amorphous mixed oxide of indium, gallium and zinc in the atomic proportions 5:1:6, Zn atom (bonded to 5 O; 2.93 Å from the defect) at interstitial H (charge -1; as a hydroxyl; nearest metals Zn at 2.1 Å, In at 2.4 Å, Zn at 2.5 Å, Zn at 2.6 Å and Zn at 2.9 Å) / LAK on r2SCAN geometries (remark: such values missed their lab check; a learned potential made the glass; the structure isn't a minimum in HSE06; it may ionize in a larger cell; metals trap two of the electrons, and in HSE06 such forms are almost never as stable as charge +1; includes a lasting rearrangement of the glass; the sign means little, as η is near 1) / quadrupole coupling C_Q of ⁶⁷Zn -17.9 MHz
zincblende Si₀.₅Ge₀.₅, H interstitial defect, an ordered alloy, charge 0, spin 1/2, about C3v symmetry, nucleus: Si with 1 H at 1.58 Å and 4 Ge at 2.39 to 2.75 Å, 2.75 Å from the atom with the most spin / r2SCAN on HSE06 geometries (remark: this charge is never the stable one; probably depends on the cell's size; sensitive to the k-mesh) / net spin on the atom (in its Voronoi cell) 0.022 electrons
Gd-substituted m-phase HfO₂ (P21/c) with a Gd cation fraction of 6.25% and a compensating O-vacancy fraction of 1.56%, clamped to the polar phase's (111) plane at +1% biaxial strain, in its own lowest orientation, one quasi-random Hf30Gd2O63 cell / r2SCAN meta-GGA (remark: not checked against measurements; the monoclinic phase is strongly distorted) / shortest edge of the pseudocubic cell 5.098 Å / middle edge of the pseudocubic cell 5.211 Å / longest edge of the pseudocubic cell 5.447 Å
formation of NH₂* and N* from NH₂N* on the Mo/N-terminated β-Mo₂N(001) slab / rev-vdW-DF2 (remark: this method missed its lab check) / activation barrier from the adsorbed reactant 0.22 eV
clean NiAl(110) slab, F atom (bonded to Si, and to Al of the surface; one of 2 alike) of intact adsorbed SiF4, coverage 1.08 per nm² / RPBE ΔSCF on r2SCAN+rVV10 geometries (remark: not checked against measurements; partly dissociated, with a bond stretched by over 18%) / core-level F 1s binding-energy shift (relative to F bonded to Si in gaseous SiF4, after adding the adsorbate-free surface's work function) -4.75 eV
fcc copper (111) junction with a 6-atomic-plane rock-salt TiN(001) liner, listed from the bottom up, matched at 5:3:5 surface cells, strained by up to 2.3%, each crystal's close-packed rows turned from the last one's by 14° then 14°, the two leads aligned / r2SCAN meta-GGA (remark: an idealized interface) / interlayer spacing (between the lower Cu and the TiN) 2.40 Å / shortest Cu-N distance (between the lower Cu and the TiN) 2.14 Å / shortest Cu-Ti distance (between the lower Cu and the TiN) 2.63 Å
gaseous RuF(CO)3, name: tricarbonylfluororuthenium / ωB97M-V//ωB97X-D3(BJ) / Ru 4d share of the orbital emptied by vertical ionization 66 % / F 2p share of the orbital emptied by vertical ionization 14 % / O 2p share of the orbital emptied by vertical ionization 10 % / C 2p share of the orbital emptied by vertical ionization 7 % / root-mean-square radius of the orbital emptied by vertical ionization 1.5 Å
α-In2Se3-type monolayer of In2Se3 at the transition state of uniform reversal with its dipole opposite to the polar form's, the polar form is taken with its fourfold metal below and sixfold above, in an applied vertical field D/ε0, positive upward, atoms held fixed / DFT (PBEsol) (remark: not checked against measurements) / energy relative to its polar form at 2 V/nm 7.94 meV per 5-atom cell
atomic F on the Al(111) surface, 2.0 F atoms/nm², most stable site / rev-vdW-DF2 (remark: this method missed its lab check on pure metals; has an imaginary mode, so a lower structure may lie near) / adsorption energy (F taken from gaseous HF minus ½ H2, negative if exothermic) -1.45 eV
amorphous SiO2 with 4.1 OH per nm², reaction O-H* + CoCp2 → O-Co(C5H5)* + CpH (CoCp2 = bis(cyclopentadienyl)cobalt), 1.45 nm² cell / rev-vdW-DF2//r2SCAN+rVV10 (remark: not checked against measurements; its electronic state is in doubt; one patch of a glass that a learned potential made; other bonds change too; the slab has a lower form) / reaction energy (from the separated reactants to the separated products) 1.03 eV / desorption energy of the gaseous product 1.53 eV
α-gallium(III) oxide, Ta substituting for Ga, charge +2 / r2SCAN meta-GGA / displacement of Ta from the lattice site 0.03 Å
aqueous half-reaction [Fe(NH3)6]³⁺ + e⁻ ⇌ [Fe(NH3)6]²⁺ / r2SCAN-D4/SMD//B3LYP-D4 with 12 explicit outer waters (remark: the method's mean absolute error on like measurements is 0.30 V) / standard reduction potential vs SHE 0.24 V
monoclinic hafnia, complex of La substituting for Hf and the O vacancy, on the O site with 3 Hf neighbours at a mean 2.08 Å, net spin 0 μB at charge +1 and 1 μB at charge 0 / DD-r2SCAN / mass-weighted displacement ΔQ between the charge states (+1/0) 3.39 amu^½ Å / largest displacement of an atom between the charge states (+1/0) 0.33 Å
titanium trialuminide (I4/mmm), Nᵢ diffusion, at the highest saddle for diffusion in three dimensions, N next to 3 Al and 1 Ti / r2SCAN meta-GGA (remark: rough, from a coarse k-mesh) / relaxation volume 5.3 Å³
wurtzite GaN doped with O (6.25% of anion sites), charge-compensated by cation vacancies (2.08% of cation sites), stress-free, Ga47N45O3 cell / HSE06 hybrid DFT (remark: not checked against measurements) / electromechanical coupling kt² 1.6 %
amorphous indium-zinc oxide (1:1 In:Zn), In atom (bonded to 5 O; to 6 O without the defect; 2.73 Å from the defect) at an O vacancy (charge +2; the missing O was bonded to 3 In and 2 Zn; nearest metals In at 2.0 Å, In at 2.4 Å, Zn at 2.5 Å, Zn at 2.7 Å and In at 2.7 Å) / r2SCAN meta-GGA (remark: not checked against measurements; a learned potential made the glass; without the cell's charged background, about 0.2 eV higher per unit of positive charge; with the core hole its sign may differ) / initial-state In 1s binding-energy shift (relative to its element's mean in the defect-free film) -0.28 eV / initial-state In 1s binding-energy shift (relative to the same atom without the defect) -0.23 eV
gas-phase dissociative ionization e⁻ + MgEtCl → MgEt + Cl⁺ + 2 e⁻ / CCSD(T)//ωB97X-D3(BJ) (remark: not checked against measurements) / thermochemical threshold energy at 0 K 17.80 eV
isolated O⁰–Sn⁰ atom pair, lowest electronic state found, classical scattering by the repulsive part of the potential, by centre-of-mass energy / scalar-relativistic ωB97M-V (remark: not checked against measurements) / momentum-transfer cross section (at 100 eV) 3.08 Å² / momentum-transfer cross section (at 300 eV) 1.80 Å² / momentum-transfer cross section (at 1000 eV) 0.890 Å² / momentum-transfer cross section (at 3000 eV) 0.405 Å²
a-InGaZnO₄ (low density, 5.24 g/cc), Zn atom (bonded to 4 O at 1.88 to 2.00 Å), defect-free, quenched sample 1 / r2SCAN with semicore states (remark: such values missed their lab check; a learned potential made the glass) / quadrupole coupling C_Q of ⁶⁷Zn -15.1 MHz
gas-phase AlF₃⁺ production via e⁻ + AlF₃(C₂H₄) → AlF₃⁺ + C₂H₄ + 2e⁻ / PBE0-D3(BJ)//ωB97X-D3(BJ) (remark: not checked against measurements) / thermochemical threshold energy at 0 K 14.70 eV
clean ZrN(100) slab, surface Zr atom (bonded to 5 N; 0.1 Å below the surface's top heavy atom; one of 13 alike) / RPBE ΔSCF on r2SCAN+rVV10 geometries (remark: its lab check passed, but had no case like this) / core-level Zr 3d5/2 binding-energy shift (relative to the substrate's own line) 0.13 eV
bare (1̄11) surface of monoclinic ZrO₂, Cl atom (in Cl3Si; bonded to Si, and to Zr of the surface; one of 2 alike) of reacted SiCl4 (split into Cl3Si (on O and Zr) and Cl (on Zr)), coverage 0.75 per nm² / r2SCAN ΔSCF on r2SCAN+rVV10 geometries (remark: its lab check passed, but had no case like this; other products may be lower) / core-level Cl 2p3/2 binding energy (from the vacuum level of the adsorbate-free surface, calibrated to one measured line) 205.60 eV
Mn at the coincidence-site interface formed by Ru(0001) and low (α) quartz SiO₂(0001) with O termination, one solute atom per 0.82 nm², matched at 13:4 surface cells, rotated by 13.9°, SiO2 strained by -0.9% and -0.9% / RPBE (remark: not checked against measurements; an idealized interface, with no sites tried inside the SiO2) / segregation energy from a substitutional site in bulk Ru (negative if bound) (most stable site) -0.82 eV
the gas-phase reaction SiCl3(OSiMe3) → SiCl3 + OSiMe3 / a collision-limit estimate on ωB97M(2)//PBE0-D3(BJ) (remark: not checked against measurements) / log10 of an upper bound on the high-pressure rate constant in s⁻¹ (200 °C) -44.1 / log10 of an upper bound on the high-pressure rate constant in s⁻¹ (300 °C) -32.9 / log10 of an upper bound on the high-pressure rate constant in s⁻¹ (400 °C) -25.1